First-principles data

Formula & Symmetry & Method & Phonon resistivity ρ_ph perpendicular to c at T = 300 K [μΩ cm] & Phonon contribution to the c-axis resistivity at 300 K [μΩ cm] & λ_ep & 300 K electron mean free path [nm] \\
\hline
MoP₄TaW₂ & P3m1, No. 156 & r2SCAN meta-GGA & 21.00 & 15.62 & 0.331 & 7.613 \\
Al₅RhY & P4/mmm, No. 123 & r2SCAN meta-GGA & 9.273 & 19.74 & 0.251 & 15.71 \\